When a substitutional N impurity at the O site complexed with a substitutional F impurity at the O site in rhombohedral lanthanum aluminate (global-minimum configuration found for each charge state) is calculated with DFT-HSE06 (remark: its two charges lie on unlike sites or axes; not checked against measurements), the (+/0) charge transition level above the VBM is 1.88 eV.

When a substitutional C impurity at the O site in tetragonal lead titanate (Wyckoff position 2c, 2-fold coordinated by Ti, mean distance 1.97 Å, elemental reservoirs) is calculated with rev-vdW-DF2 with HSE06 band edges (remark: not checked against measurements), the defect formation energy E^f for a mid-gap Fermi level is 6.80 eV and the favoured charge state with the Fermi energy at the middle of the band gap is 4 e.

When a substitutional W impurity at the Hf site in zircon-type hafnium silicate (optimal growth conditions for doping, W at -0.04 eV and Hf at -5.38 eV on a chemical-potential scale where the pure elements are 0) is calculated with r2SCAN with HSE06 band edges (remark: not checked against measurements), the formation energy (charge +2, Fermi level at VBM) is -4.59 eV, the formation energy (charge +1, Fermi level at VBM) is -1.93 eV, the formation energy (charge 0, Fermi level at VBM) is 2.04 eV, the formation energy (charge -1, Fermi level at VBM) is 7.37 eV, the formation energy (charge -2, Fermi level at VBM) is 13.98 eV and the formation energy (charge -3, Fermi level at VBM) is 20.74 eV.

When Nb(110) with adsorbed SiH2Cl2 and no other surface species or termination layer (adsorbed as the whole molecule, 0.81 per square nanometre) is calculated with rev-vdW-DF2 (remark: at best metastable, as a reacted form is lower in r2SCAN+rVV10), the shortest Si-Nb bond length between adsorbate and surface is 2.53 angstrom.